Calculated properties

When Y replacing Al in Al7BN8 (Cm) (an ordered alloy, on the 4b site with 4 N neighbours at a mean 1.90 Å) is calculated with hybrid DFT (HSE06) (remark: a further charge may be stable), the highest thermodynamically stable charge state is 3 e.